Simulation summary

the gas-phase dissociation CoCl → Co + Cl by r²SCAN-D4//ωB97X-D3(BJ) (remark: not checked against measurements; the double hybrid and the other functionals disagree) => bond dissociation energy at 0 K 3.96 eV
gas-phase bond fission of SiF3(NH3) yielding SiF2(NH3) + F by r²SCAN-D4//ωB97X-D3(BJ) (remark: not checked against measurements) => bond dissociation energy at 0 K 4.56 eV
gas-phase dissociation ZrF4(NCMe) → ZrF4 + MeCN, NCMe: acetonitrile by ωB97M-V//ωB97X-D3(BJ) (remark: not checked against measurements) => bond dissociation energy at 0 K 0.76 eV
gas-phase dissociation NHMe → NMe + H, parent molecule: methylaminyl radical by ωB97M-V//ωB97X-D3(BJ) (remark: not checked against measurements) => bond dissociation energy at 0 K 3.57 eV